Computed values

We ran r²SCAN on an O atom (bonded to 2 In and 1 Ga; to 1 In and 2 Ga without the defect; 2.51 Å from the defect) at an O vacancy holding one H (charge +1; as H on metal; the missing O was bonded to 2 In and 2 Ga; nearest metals In at 2.2 Å, Ga at 2.4 Å, Ga at 2.4 Å, In at 2.8 Å and Ga at 3.4 Å) in amorphous In-Ga mixed oxide with a molar In-to-Ga ratio of 1:1 (remark: such values missed their lab check; a learned potential made the glass) and found that its ¹⁷O quadrupole coupling constant (C_Q) is 4.41 MHz and its quadrupolar asymmetry parameter ηQ is 0.25.

We ran HSE06 on r2SCAN geometries on an O atom (bonded to 1 In, 2 Ga and 1 Zn; 2.99 Å from the defect) at an O vacancy holding one H (charge -1; as H on metal; the missing O was bonded to 3 In; nearest metals In at 1.9 Å, In at 1.9 Å, In at 2.0 Å, Zn at 2.9 Å and Ga at 3.5 Å) in a-InGaZnO₄ model prepared by cooling at 3 K/ps (remark: such values missed their lab check; a learned potential made the glass; metals trap two of the electrons, and in HSE06 such forms are almost never as stable as charge +1; includes a lasting rearrangement of the glass) and found that its ¹⁷O quadrupole coupling constant (C_Q) is -2.34 MHz.